{"formula": "La2NiSb4", "sg": "P-4m2", "xc": "PBEsol with spin–orbit coupling", "superconducting gap [meV]": 0.026, "London penetration depth [nm]": 70, "coherence length [nm]": 2700, "Sommerfeld coefficient with phonon enhancement [mJ/(K² mol of formula units)]": 12, "states of both spins at Fermi level [per eV per atom]": 0.54, "plasma energy [eV]": 3.3}
{"formula": "lanthanum oxytelluride", "sg": "I4/mmm", "case": "T/K = 300", "xc": "r²SCAN", "lattice thermal conductivity [W/(m K)]": 7.8, "isotopically pure lattice thermal conductivity [W/(m K)]": 7.9, "lattice thermal conductivity in 100 nm grains [W/(m K)]": 5.6, "lattice thermal diffusivity [mm²/s]": 4.7, "isochoric heat capacity [MJ/(m³ K)]": 1.65, "heat capacity weighted anharmonic linewidth percent of frequency": 1.6}
{"formula": "banalsite (Al4BaNa2O16Si4)", "sg": "Iba2", "case": "T/K = 600", "xc": "r²SCAN", "cubic forces at classical thermal displacements percent of harmonic": 20, "four phonon percent of heat carrying phonons scattering": 22, "tunnelling percent of conductivity": 57}
{"formula": "γ′-gallium selenide", "xc": "HSE06 with spin–orbit coupling", "undoped conductivity over relaxation time (900 K) [×10¹⁸ per Ω m s]": 0.00013}
{"formula": "Ce2O5S2Ti2", "sg": "I4/mmm", "xc": "r²SCAN", "nearest neighbours (Ti–O) [Å]": 1.79, "nearest neighbours (Ce–O) [Å]": 2.50, "nearest neighbours (Ce–S) [Å]": 2.88}
{"formula": "FeHf2PtSb2", "sg": "I-42d", "case": "T/K = 600", "xc": "r²SCAN", "median free path (heat carriers) [nm]": 33, "median speed (heat carriers) [km/s]": 2.4, "median lifetime (heat carriers) [ps]": 13}
{"formula": "zinc pyroarsenate", "sg": "C2/c", "case": "T/K = 300", "xc": "r²SCAN", "frequency below which heat is carried (50%) [cm-1]": 46, "frequency below which heat is carried (90%) [cm-1]": 172}
{"formula": "Ca2O3Zn", "sg": "Cmc21", "case": "T/K = 600", "xc": "r²SCAN", "median free path (heat carriers) [nm]": 15, "median speed (heat carriers) [km/s]": 3.4, "median lifetime (heat carriers) [ps]": 4.1}
{"formula": "Na3Sn2ClF6", "sg": "R-3c", "case": "electrons", "xc": "r2SCAN with spin–orbit coupling", "highest power factor over relaxation time (300 K) [×10¹⁰ W/(m K² s)]": 16, "highest power factor over relaxation time (600 K) [×10¹⁰ W/(m K² s)]": 33, "highest power factor over relaxation time (900 K) [×10¹⁰ W/(m K² s)]": 49}
{"formula": "CuS3ScSr", "sg": "Cmcm", "case": "mobile electrons", "xc": "HSE06 with spin–orbit coupling", "Seebeck coefficient at 600 K (doping 1e+18 per cm³) [μV/K]": -544, "Seebeck coefficient at 600 K (doping 1e+19 per cm³) [μV/K]": -348, "Seebeck coefficient at 600 K (doping 1e+20 per cm³) [μV/K]": -165, "Seebeck coefficient at 600 K (doping 1e+21 per cm³) [μV/K]": -53}
{"formula": "monoclinic copper germanium sulfide", "case": "mobile electrons", "xc": "HSE06 with spin–orbit coupling", "Seebeck coefficient at 900 K (doping 1e+18 per cm³) [μV/K]": -525, "Seebeck coefficient at 900 K (doping 1e+19 per cm³) [μV/K]": -337, "Seebeck coefficient at 900 K (doping 1e+20 per cm³) [μV/K]": -197, "Seebeck coefficient at 900 K (doping 1e+21 per cm³) [μV/K]": -95}
{"formula": "Au2Sr3", "sg": "R-3", "xc": "r²SCAN", "mean on site force constant (Sr) [N/m]": 47, "mean on site force constant (Au) [N/m]": 36}